DFT results

| formula | space group | method | result |
|---|---|---|---|
| Pb3SBr4 | #11 | r²SCAN+rVV10 | nearest neighbours (Pb–S) 2.68 Å; nearest neighbours (Pb–Br) 2.97 Å |
| Rb4La3AcSe8 | R-3m | r²SCAN+rVV10 | mean Bader charge (Rb) 0.79 e; mean Bader charge (La) 1.86 e; mean Bader charge (Ac) 2.00 e; mean Bader charge (Se) -1.34 e |
| BaCaGa2Si2 | #194 | r2SCAN | quadrupole coupling size (Ca) 0.690 MHz; highest NQR line (Ca) 0.148 MHz; field gradient Vzz (Ga) 1.65 ×10²¹ V/m²; field gradient's asymmetry (Ga) 0.00; quadrupole coupling size (Ga) 6.83 MHz; highest NQR line (Ga) 3.41 MHz |
| Co2(SO4)3 | Pbcn | r²SCAN+U shifted to the HSE06 gap | calculated onset above band gap 0.08 eV; onset of direct absorption at 10 per μm 2.71 eV; direct absorption at 589 nm 0.00 per μm; efficiency of an ideal solar cell 0.5 μm thick by direct absorption 10.2 % |
| Sc2ZrN2 | #166 | r2SCAN | absorption of a small sphere in water (400 to 700 nm) 30 μm²/μm³; absorption of a small sphere in water (700 to 1350 nm) 5.3 μm²/μm³ |
| RaMoF5 | P212121 | r²SCAN+U | mean Bader basin volume (Ra) 27.1 Å³; mean Bader basin volume (Mo) 12.5 Å³; mean Bader basin volume (F) 14.2 Å³ |
| Hg3MnBr8 | #166 | r²SCAN+U+rVV10 | effective density of valence states at 300 K 1.8e+20 per cm³; distance to the next valence band of its spin 0.00 eV |
| Mg4CuIn3 | #123 | r2SCAN | shear modulus 17.3 GPa; Young's modulus 46.8 GPa; Poisson ratio 0.35; density 5.04 g/cm³; hydrostatic bulk modulus 52.0 GPa; universal anisotropy index 1.2 |
| Ti12NbSn3 | #47 | r2SCAN | net moment 0.34 μB/atom |
| Pd8Bi2Sb | #71 | r2SCAN | states at the Fermi level per eV per atom of its element (Pd 4d) 0.29; states at the Fermi level per eV per atom of its element (Bi 6s) 0.088; states at the Fermi level per eV per atom of its element (Bi 6p) 0.42; states at the Fermi level per eV per atom of its element (Sb 5s) 0.10; states at the Fermi level per eV per atom of its element (Sb 5p) 0.47 |
| La3Ir7Ge2 | R-3m | r2SCAN | energy of formation -0.73 eV/atom |
| Ti2VRh | #123 | r2SCAN | unscreened plasma energy of free electrons 3.17 eV; least unscreened plasma energy over polarisations 2.98 eV; lowest plasmon 9.80 eV; plasmonic quality −ε1/ε2 at 633 nm 0.06; sunlight absorbed by an opaque piece 41 %; daylight through a 10 nm film 23 % |
| CaEu3V4O12 | #6 | r²SCAN+U | nearest neighbours (V–O) 1.87 Å; nearest neighbours (Ca–O) 2.36 Å; nearest neighbours (Eu–O) 2.39 Å |
| ScPtIn2 | #63 | r2SCAN | colour CIELAB (L*) 77; colour CIELAB (a*) 1; colour CIELAB (b*) 0.00; colour CIELAB (C*) 1 |
| ScInSe2 | #166 | r²SCAN+rVV10 | electron mass (in the ab plane) 0.68 m_e; electron mass (along c) 3.4 m_e |
| Hf3ZrAl2 | #42 | r2SCAN | electrons per atom (filled shells, Hf 5d) 3.0; band centre from the Fermi level (filled shells, Hf 5d) -1.14 eV; electrons per atom (filled shells, Zr 4d) 3.1; band centre from the Fermi level (filled shells, Zr 4d) -1.12 eV; electrons per atom (filled shells, Al 3p) 2.5; band centre from the Fermi level (filled shells, Al 3p) -2.21 eV |
| La2ON | P-3m1 | r2SCAN | permittivity at 633 nm (ε1) 4.3; permittivity at 633 nm (ε2) 5.0 |
| Ca2SnS4 | Pbam | r2SCAN | gap slope with pressure -18.6 meV/GPa; calculated gap slope with log volume 1.13 eV; calculated least direct gap slope with log volume 0.96 eV; hydrostatic bulk modulus 60.6 GPa |
| Zr2Cu3Al | #194 | r2SCAN | mean Bader charge (Zr) 1.18 e; mean Bader charge (Cu) -1.00 e; mean Bader charge (Al) 0.63 e |
| TaNiSe3 | #40 | r²SCAN+rVV10 | unscreened plasma energy of free electrons 2.08 eV; least unscreened plasma energy over polarisations 1.13 eV; lowest plasmon 8.19 eV; sunlight absorbed by an opaque piece 60 %; daylight through a 10 nm film 40 %; width of hyperbolic range 0.00 eV |
| Li4Ni3Mn(PO4)4 | #6 | r²SCAN+U shifted to the HSE06 gap | refractive index at 589 nm (along b) 1.71; refractive index at 589 nm (at 35° from c) 1.72; refractive index at 589 nm (at 35° from a) 1.73 |
| C18H12MnNO7 | P-1 | r²SCAN+rVV10 | mean Bader basin volume (N) 12.0 Å³; mean Bader basin volume (H) 6.3 Å³; mean Bader basin volume (Mn) 8.0 Å³; mean Bader basin volume (C) 9.9 Å³; mean Bader basin volume (O) 17.7 Å³ |
| Na2YMnO4 | C2/c | r²SCAN+U | energy of formation -2.52 eV/atom |
| BaVO3 | C2221 | r²SCAN+U | gap slope with pressure -46.7 meV/GPa; calculated gap slope with log volume 5.69 eV; calculated least direct gap slope with log volume 6.44 eV; log moment slope with log volume 0.16; hydrostatic bulk modulus 122 GPa |